Simulation summary

Task: estimate the r2SCAN result for ZnNbF6 (C2/m).
Answer: electron mass (at 8° from the normal to the ab plane) 21 m_e, electron mass (along b) 27 m_e and electron mass (at 8° from a) 44 m_e

Task: estimate the r2SCAN result for SrSn3O4 (P-62c).
Answer: electron mass (in the ab plane) 2.5 m_e and electron mass (along c) 0.25 m_e

Q: What does r2SCAN+rVV10 give for SrInI3 (Cmcm)?
A: The electron mass (along a) is 0.41 m_e, the electron mass (along c) is 0.67 m_e and the electron mass (along b) is 0.74 m_e.

Q: What does r2SCAN+rVV10 give for AlTe (P63/mmc)?
A: The electron mass (in the ab plane) is 0.40 m_e and the electron mass (along c) is 0.56 m_e.

Task: estimate the r2SCAN result for ZnBeO2 (I-42d).
Answer: electron mass (in the ab plane) 0.39 m_e and electron mass (along c) 0.41 m_e

Task: estimate the r2SCAN+rVV10 result for Rb5AgP2 (P6_3/mmc).
Answer: electron mass (in the ab plane) 0.32 m_e and electron mass (along c) 0.22 m_e

Task: estimate the r2SCAN+rVV10 result for C5H6OS (P2_1/c).
Answer: electron mass (at 23° from c) 3.1 m_e, electron mass (at 3° from [101]) 6.1 m_e and electron mass (along b) 7.5 m_e

Q: What does r2SCAN give for RbPbGaF6 (P312)?
A: The electron mass (in the ab plane) is 1.5 m_e and the electron mass (along c) is 0.82 m_e.

Task: estimate the r2SCAN+rVV10 result for NaTl2GaI4 (P2/m).
Answer: electron mass (at 3° from [101]) 0.23 m_e, electron mass (along b) 0.29 m_e and electron mass (at 4° from [10−1]) 0.61 m_e

Task: estimate the r2SCAN+rVV10 result for C12H24Si3 (Fdd2).
Answer: electron mass (along c) 1.7 m_e, electron mass (along a) 9.4 m_e and electron mass (along b) 19 m_e

Task: estimate the r2SCAN result for LaAsP (P2_1/c).
Answer: electron mass (at 18° from the normal to the bc plane) 0.26 m_e, electron mass (along b) 0.49 m_e and electron mass (at 18° from c) 0.96 m_e

Task: estimate the r2SCAN+rVV10 result for Na3Sr2YbSb2As (Amm2).
Answer: electron mass (along a) 0.11 m_e, electron mass (along b) 0.92 m_e and electron mass (along c) 1.1 m_e

Q: What does r2SCAN+rVV10 give for C7H5KOS (potassium thiobenzoate) (C2/c)?
A: The electron mass (at 4° from a) is 1.6 m_e, the electron mass (along b) is 2.1 m_e and the electron mass (at 4° from the normal to the ab plane) is 4.6 m_e.

Q: What does r2SCAN+rVV10 give for RhPoCl (C2/m)?
A: The electron mass (along b) is 0.33 m_e, the electron mass (at 15° from the normal to the ab plane) is 0.49 m_e and the electron mass (at 15° from a) is 0.71 m_e.

Q: What does r2SCAN+rVV10 give for Si2TeSe3 (Cm)?
A: The electron mass (at 27° from the normal to the ab plane) is 0.42 m_e, the electron mass (at 27° from a) is 0.62 m_e and the electron mass (along b) is 1.2 m_e.

Task: estimate the r2SCAN+rVV10 result for Sr2InSbSe5 (Cmc2_1).
Answer: electron mass (along a) 0.16 m_e, electron mass (along c) 0.29 m_e and electron mass (along b) 0.54 m_e